Crystal, Space group, Case, Theory, Average volume per atom [Å³/atom]
chalcopyrite MgSiSb2, -, -, hybrid DFT (HSE06), 30.0
orthorhombic GeSi2, "Imma, No. 74", at 4 GPa, DFT (PBEsol), 20.0